Computed values

second intermediate in the aqueous cleavage of the Ti-O bond of Ti(OH)3-OSi(OH)3 (a cluster model of a silicate of Ti) by HF2⁻, 3 further explicit waters, etchant at 1 mol/L, a path on which the metal first binds the new group; at this point: with the bond whole and a new group other than water on the metal; ωB97M-V/SMD//B3LYP-D4; Ti-O Wiberg bond order (bond to the leaving group): 0.81; intrinsic atomic orbital charge on the central Ti: 1.54 e; intrinsic atomic orbital charge on the leaving O: -0.92 e
3rd TS for Ti-O cleavage with HF2⁻(aq) as the etching species and the Ti(OH)3-OTi(OH)3 cluster standing in for TiO2, 3 further explicit waters, etchant at 1 mol/L, a path on which the metal first binds the new group; at this point: H transfer; ωB97M-V/SMD//B3LYP-D4; Ti-O Wiberg bond order (bond to the leaving group): 0.61; intrinsic atomic orbital charge on the central Ti: 1.47 e; intrinsic atomic orbital charge on the leaving O: -0.86 e
second transition state for Ti–O bond cleavage by aqueous Cl⁻ in the TiO2 cluster model Ti(OH)3-OTi(OH)3, 3 further explicit waters, etchant at 1 mol/L, a path on which the metal first binds the new group; at this point: Ti-O breaks; ωB97M-V/SMD//B3LYP-D4; Ti-O Wiberg bond order (bond to the leaving group): 0.10; intrinsic atomic orbital charge on the central Ti: 1.33 e; intrinsic atomic orbital charge on the leaving O: -0.79 e